Calculated properties

With r2SCAN, we obtain for Rb5AuF8 [I-4] a Rb 4p PDOS per atom integrated over occupied states of 6.0, a centre of gravity of the occupied Rb 4p states with respect to the top of the valence band of -7.69 eV, an Au 5d PDOS per atom integrated over occupied states of 8.6, a centre of gravity of the occupied Au 5d states with respect to the top of the valence band of -3.54 eV, a F 2p PDOS per atom integrated over occupied states of 5.7 and a centre of gravity of the occupied F 2p states with respect to the top of the valence band of -1.58 eV.

Calculations on Al<sub>12</sub>Zn<sub>3</sub>Ge [P4/mmm, no. 123] with r2SCAN yield a Ge 4p PDOS per atom integrated over occupied states of 2.7 and a centre of gravity of the occupied Ge 4p states with respect to the Fermi energy of -4.31 eV.

Calculations on CaSi3 [I4/mmm] with r2SCAN yield a Si 3p PDOS per atom integrated over occupied states of 3.0 and a centre of gravity of the occupied Si 3p states with respect to the Fermi energy of -3.72 eV.

With r2SCAN, we obtain for RhPdCoS<sub>4</sub> [Imma, no. 74] a S 3p PDOS per atom integrated over occupied states of 4.4 and a centre of gravity of the occupied S 3p states with respect to the Fermi energy of -4.28 eV.

Calculations on AlKP [C2/m, no. 12] with r2SCAN yield a K 3p PDOS per atom integrated over occupied states of 6.0, a centre of gravity of the occupied K 3p states with respect to the top of the valence band of -15.36 eV, an Al 3p PDOS per atom integrated over occupied states of 1.9, a P 3p PDOS per atom integrated over occupied states of 4.2 and a centre of gravity of the occupied P 3p states with respect to the top of the valence band of -2.96 eV.

With r2SCAN, we obtain for Co<sub>8</sub>Si [I4/mmm, no. 139] a Co 3d PDOS per atom integrated over occupied states of 7.8, a centre of gravity of the occupied Co 3d states with respect to the Fermi energy of -2.95 eV, a Si 3p PDOS per atom integrated over occupied states of 3.3 and a centre of gravity of the occupied Si 3p states with respect to the Fermi energy of -5.10 eV.

With r2SCAN, we obtain for double perovskite PtMgLa<sub>2</sub>O<sub>6</sub> an O 2p PDOS per atom integrated over occupied states of 4.9 and a centre of gravity of the occupied O 2p states with respect to the top of the valence band of -2.96 eV.

With r2SCAN+U, we obtain for CrGdSeO<sub>6</sub> [P-31c, no. 163] a Se 4p PDOS per atom integrated over occupied states of 1.4, a centre of gravity of the occupied Se 4p states with respect to the top of the valence band of -7.14 eV, an O 2p PDOS per atom integrated over occupied states of 4.9 and a centre of gravity of the occupied O 2p states with respect to the top of the valence band of -3.40 eV.

Calculations on C<sub>9</sub>H<sub>13</sub>NO<sub>3</sub> [P2<sub>1</sub>, no. 4] with r2SCAN+rVV10 yield a N 2p PDOS per atom integrated over occupied states of 3.4 and a centre of gravity of the occupied N 2p states with respect to the top of the valence band of -7.84 eV.

Calculations on Al<sub>2</sub>Pd<sub>2</sub>Sr [P4/nmm, no. 129] with r2SCAN yield a Pd 4d PDOS per atom integrated over occupied states of 9.4, a centre of gravity of the occupied Pd 4d states with respect to the Fermi energy of -3.60 eV, an Al 3p PDOS per atom integrated over occupied states of 2.2 and a centre of gravity of the occupied Al 3p states with respect to the Fermi energy of -2.68 eV.

With r2SCAN, we obtain for Sc<sub>4</sub>AuSeS<sub>2</sub> [P2/m, no. 10] a S 3p PDOS per atom integrated over occupied states of 4.8 and a centre of gravity of the occupied S 3p states with respect to the Fermi energy of -5.42 eV.

Calculations on La4BiSb2Se [P2/m] with r2SCAN+rVV10 yield a La 5d PDOS per atom integrated over occupied states of 2.0, a La 4f PDOS per atom integrated over occupied states of 0.2, a centre of gravity of the occupied La 4f states with respect to the Fermi energy of -1.91 eV, a Bi 6s PDOS per atom integrated over occupied states of 1.5, a centre of gravity of the occupied Bi 6s states with respect to the Fermi energy of -10.79 eV and a Bi 6p PDOS per atom integrated over occupied states of 3.7.

Calculations on Ga<sub>2</sub>FeHf<sub>6</sub> [P-62m, no. 189] with r2SCAN yield a Hf 5d PDOS per atom integrated over occupied states of 3.0, a centre of gravity of the occupied Hf 5d states with respect to the Fermi energy of -1.67 eV, a Fe 3d PDOS per atom integrated over occupied states of 6.9, a centre of gravity of the occupied Fe 3d states with respect to the Fermi energy of -2.00 eV, a Ga 4s PDOS per atom integrated over occupied states of 1.1 and a centre of gravity of the occupied Ga 4s states with respect to the Fermi energy of -6.54 eV.

With r2SCAN, we obtain for SrSeO<sub>3</sub> [P2<sub>1</sub>/m, no. 11] a Se 4p PDOS per atom integrated over occupied states of 2.1, a centre of gravity of the occupied Se 4p states with respect to the top of the valence band of -4.80 eV, an O 2p PDOS per atom integrated over occupied states of 5.0 and a centre of gravity of the occupied O 2p states with respect to the top of the valence band of -2.43 eV.

With r2SCAN+rVV10, we obtain for Sn<sub>3</sub>K<sub>2</sub>Cl<sub>8</sub> [C2/m, no. 12] a K 3p PDOS per atom integrated over occupied states of 6.0, a centre of gravity of the occupied K 3p states with respect to the top of the valence band of -12.48 eV, a Sn 5s PDOS per atom integrated over occupied states of 1.9, a centre of gravity of the occupied Sn 5s states with respect to the top of the valence band of -4.45 eV, a Sn 5p PDOS per atom integrated over occupied states of 1.4 and a Cl 3p PDOS per atom integrated over occupied states of 5.5.

Calculations on Rh<sub>3</sub>Ni<sub>3</sub>Fe<sub>2</sub> [Pmmm, no. 47] with r2SCAN yield a Fe 3d PDOS per atom integrated over occupied states of 6.5, a centre of gravity of the occupied Fe 3d states with respect to the Fermi energy of -3.44 eV, a Ni 3d PDOS per atom integrated over occupied states of 8.8, a centre of gravity of the occupied Ni 3d states with respect to the Fermi energy of -2.05 eV, a Rh 4d PDOS per atom integrated over occupied states of 8.4 and a centre of gravity of the occupied Rh 4d states with respect to the Fermi energy of -2.82 eV.

Calculations on C<sub>14</sub>H<sub>18</sub>Br<sub>2</sub>N<sub>2</sub> [P1, no. 1] with r2SCAN+rVV10 yield a C 2p PDOS per atom integrated over occupied states of 2.9, a centre of gravity of the occupied C 2p states with respect to the top of the valence band of -5.14 eV, a H 1s PDOS per atom integrated over occupied states of 0.7, a centre of gravity of the occupied H 1s states with respect to the top of the valence band of -5.75 eV, a N 2p PDOS per atom integrated over occupied states of 3.2 and a centre of gravity of the occupied N 2p states with respect to the top of the valence band of -6.94 eV.

Calculations on C<sub>4</sub>H<sub>12</sub>O<sub>14</sub>P<sub>2</sub>Zn [P-1, no. 2] with r2SCAN+rVV10 yield a P 3p PDOS per atom integrated over occupied states of 1.1, a centre of gravity of the occupied P 3p states with respect to the top of the valence band of -5.04 eV, an O 2p PDOS per atom integrated over occupied states of 4.9 and a centre of gravity of the occupied O 2p states with respect to the top of the valence band of -3.35 eV.

With r2SCAN, we obtain for Mn<sub>4</sub>La<sub>3</sub>Si<sub>4</sub> [I-43m, no. 217] a La 5d PDOS per atom integrated over occupied states of 2.2, a centre of gravity of the occupied La 5d states with respect to the Fermi energy of -2.49 eV, a La 4f PDOS per atom integrated over occupied states of 0.2, a centre of gravity of the occupied La 4f states with respect to the Fermi energy of -1.54 eV, a Mn 3d PDOS per atom integrated over occupied states of 5.7 and a centre of gravity of the occupied Mn 3d states with respect to the Fermi energy of -2.61 eV.

With r2SCAN, we obtain for V3W6Mo [P-1] a V 3d PDOS per atom integrated over occupied states of 3.9, a centre of gravity of the occupied V 3d states with respect to the Fermi energy of -1.58 eV, a W 5d PDOS per atom integrated over occupied states of 5.0, a centre of gravity of the occupied W 5d states with respect to the Fermi energy of -2.68 eV, a Mo 4d PDOS per atom integrated over occupied states of 5.2 and a centre of gravity of the occupied Mo 4d states with respect to the Fermi energy of -2.78 eV.

With r2SCAN, we obtain for InAuZr<sub>2</sub> [P4/mmm, no. 123] a Zr 4d PDOS per atom integrated over occupied states of 3.1, a centre of gravity of the occupied Zr 4d states with respect to the Fermi energy of -1.85 eV, an Au 5d PDOS per atom integrated over occupied states of 9.5, a centre of gravity of the occupied Au 5d states with respect to the Fermi energy of -5.22 eV, an In 5s PDOS per atom integrated over occupied states of 1.1 and a centre of gravity of the occupied In 5s states with respect to the Fermi energy of -6.15 eV.

With r2SCAN+U+rVV10, we obtain for Cu<sub>3</sub>Te<sub>2</sub>O<sub>6</sub>Br<sub>2</sub> [C2/m, no. 12] a Cu 3d PDOS per atom integrated over occupied states of 9.2, a centre of gravity of the occupied Cu 3d states with respect to the top of the valence band of -3.33 eV, a Te 5s PDOS per atom integrated over occupied states of 1.4, a centre of gravity of the occupied Te 5s states with respect to the top of the valence band of -8.69 eV, a Te 5p PDOS per atom integrated over occupied states of 2.0 and a centre of gravity of the occupied Te 5p states with respect to the top of the valence band of -4.31 eV.

With r2SCAN, we obtain for ZnTi<sub>6</sub>As<sub>2</sub> [P-62m, no. 189] a Ti 3d PDOS per atom integrated over occupied states of 3.0, a centre of gravity of the occupied Ti 3d states with respect to the Fermi energy of -1.35 eV, a Zn 3d PDOS per atom integrated over occupied states of 9.9, a centre of gravity of the occupied Zn 3d states with respect to the Fermi energy of -7.38 eV, an As 4s PDOS per atom integrated over occupied states of 1.6 and a centre of gravity of the occupied As 4s states with respect to the Fermi energy of -11.90 eV.

With r2SCAN, we obtain for Pd<sub>4</sub>MgSr<sub>2</sub>Si<sub>3</sub> [P-4m2, no. 115] a Pd 4d PDOS per atom integrated over occupied states of 9.4, a centre of gravity of the occupied Pd 4d states with respect to the Fermi energy of -3.69 eV, a Si 3p PDOS per atom integrated over occupied states of 3.2 and a centre of gravity of the occupied Si 3p states with respect to the Fermi energy of -2.99 eV.

With r2SCAN, we obtain for ZrSiSb<sub>2</sub> [Pm, no. 6] a Sb 5p PDOS per atom integrated over occupied states of 3.4 and a centre of gravity of the occupied Sb 5p states with respect to the Fermi energy of -3.37 eV.

With r2SCAN, we obtain for GaRhTi [P-62m, no. 189] a Ti 3d PDOS per atom integrated over occupied states of 2.8, a centre of gravity of the occupied Ti 3d states with respect to the Fermi energy of -2.08 eV, a Rh 4d PDOS per atom integrated over occupied states of 8.3, a centre of gravity of the occupied Rh 4d states with respect to the Fermi energy of -3.17 eV, a Ga 4s PDOS per atom integrated over occupied states of 1.1 and a centre of gravity of the occupied Ga 4s states with respect to the Fermi energy of -7.18 eV.

Calculations on La4Sb2N [I4/mmm] with r2SCAN+rVV10 yield a Sb 5p PDOS per atom integrated over occupied states of 3.7, a centre of gravity of the occupied Sb 5p states with respect to the Fermi energy of -2.67 eV, a N 2p PDOS per atom integrated over occupied states of 3.8 and a centre of gravity of the occupied N 2p states with respect to the Fermi energy of -3.15 eV.

Calculations on Zr<sub>8</sub>C<sub>4</sub>ON<sub>3</sub> [R-3m, no. 166] with r2SCAN yield a Zr 4d PDOS per atom integrated over occupied states of 2.6, a centre of gravity of the occupied Zr 4d states with respect to the Fermi energy of -3.95 eV, a C 2p PDOS per atom integrated over occupied states of 3.3, a centre of gravity of the occupied C 2p states with respect to the Fermi energy of -3.48 eV, an O 2p PDOS per atom integrated over occupied states of 5.0 and a centre of gravity of the occupied O 2p states with respect to the Fermi energy of -6.64 eV.

With r2SCAN+U+rVV10, we obtain for BaMnO2At [Cmcm] an At 6p PDOS per atom integrated over occupied states of 5.7 and a centre of gravity of the occupied At 6p states with respect to the top of the valence band of -1.24 eV.

Calculations on AlAgGeTe<sub>4</sub> [I-4, no. 82] with r2SCAN+rVV10 yield an Ag 4d PDOS per atom integrated over occupied states of 9.9, a centre of gravity of the occupied Ag 4d states with respect to the top of the valence band of -3.75 eV, an Al 3p PDOS per atom integrated over occupied states of 1.9, a Ge 4s PDOS per atom integrated over occupied states of 1.4, a centre of gravity of the occupied Ge 4s states with respect to the top of the valence band of -9.29 eV and a Ge 4p PDOS per atom integrated over occupied states of 2.5.

Calculations on BaGa2Sn4 [Cmmm] with r2SCAN yield a Sn 5s PDOS per atom integrated over occupied states of 1.5, a centre of gravity of the occupied Sn 5s states with respect to the Fermi energy of -6.85 eV, a Sn 5p PDOS per atom integrated over occupied states of 2.6 and a centre of gravity of the occupied Sn 5p states with respect to the Fermi energy of -2.95 eV.

Calculations on La<sub>6</sub>Sb<sub>2</sub>Se<sub>3</sub>S [C2/m, no. 12] with r2SCAN+rVV10 yield a La 5d PDOS per atom integrated over occupied states of 2.1, a La 4f PDOS per atom integrated over occupied states of 0.2, a centre of gravity of the occupied La 4f states with respect to the Fermi energy of -2.19 eV, a Sb 5s PDOS per atom integrated over occupied states of 1.4, a centre of gravity of the occupied Sb 5s states with respect to the Fermi energy of -9.29 eV and a Sb 5p PDOS per atom integrated over occupied states of 3.6.